First-principles data

amorphous In-Ga-Zn-O (In:Ga:Zn = 1:4:1), O atom (bonded to 1 In and 2 Ga; to 1 In, 1 Ga and 1 Zn without the defect; 1.41 Å from the defect) at interstitial H (charge -1; as a hydroxyl; nearest metals Ga at 2.3 Å, Ga at 2.5 Å, Ga at 2.5 Å, Ga at 2.9 Å and In at 3.3 Å); DFT (r2SCAN) (remark: not checked against measurements; a learned potential made the glass; metals trap two of the electrons, and in HSE06 such forms are almost never as stable as charge +1; includes a lasting rearrangement of the glass; without the cell's charged background, about 0.2 eV higher per unit of positive charge; with the core hole its sign may differ); O 1s XPS binding energy shift (initial-state approximation) referenced to the mean of all O sites in the defect-free film -0.49 eV; initial-state contribution to the O 1s binding energy shift, referenced to the same atom with no defect present -0.06 eV